Computed values

r2SCAN gives an ordered alloy formed by replacing 1 out of every 4 Al atoms with Sc in AlN (aluminum nitride) (space group P6_3mc) (wurtzite, charge-neutral Al3ScN4 supercell, space group P3m1, Sc occupying entire (0001) planes, uniaxial tension along [0001], other stress components relaxed) a transverse strain along [2-1-10] at 1% tensile strain of -0.3 %, a transverse strain along [2-1-10] at 2.5% tensile strain of -0.6 %, a transverse strain along [2-1-10] at 5% tensile strain of -1.1 %, a transverse strain along [2-1-10] at 7.5% tensile strain of -1.4 %, a transverse strain along [2-1-10] at 10% tensile strain of -1.7 % and a transverse strain along [2-1-10] at 12.5% tensile strain of -1.9 %.
r2SCAN predicts that GaAs (gallium arsenide) (space group F-43m) (tensile loading in the [111] direction, uniaxial stress state) has a transverse strain ε⊥ orthogonal to [1-10] and the load under an applied tensile strain of 1% of -0.2 %, a transverse strain ε⊥ orthogonal to [1-10] and the load under an applied tensile strain of 2.5% of -0.4 %, a transverse strain ε⊥ orthogonal to [1-10] and the load under an applied tensile strain of 5% of -0.7 %, a transverse strain ε⊥ orthogonal to [1-10] and the load under an applied tensile strain of 7.5% of -1.0 %, a transverse strain ε⊥ orthogonal to [1-10] and the load under an applied tensile strain of 10% of -1.2 % and a transverse strain ε⊥ orthogonal to [1-10] and the load under an applied tensile strain of 12.5% of -1.3 %.
r2SCAN gives an ordered alloy formed by replacing 1 out of every 16 Si atoms with C in Si (silicon) (space group Fd-3m) (cell formula Si15C, SG F-43m, charge 0, tensile axis [111], other σij = 0) a transverse strain ε⊥ orthogonal to [1-10] and the load under an applied tensile strain of 1% of -0.2 %, a transverse strain ε⊥ orthogonal to [1-10] and the load under an applied tensile strain of 2.5% of -0.4 %, a transverse strain ε⊥ orthogonal to [1-10] and the load under an applied tensile strain of 5% of -0.7 %, a transverse strain ε⊥ orthogonal to [1-10] and the load under an applied tensile strain of 7.5% of -1.1 %, a transverse strain ε⊥ orthogonal to [1-10] and the load under an applied tensile strain of 8.8% of -1.2 % and a transverse strain ε⊥ orthogonal to [1-10] and the load under an applied tensile strain of 10% of -1.3 %.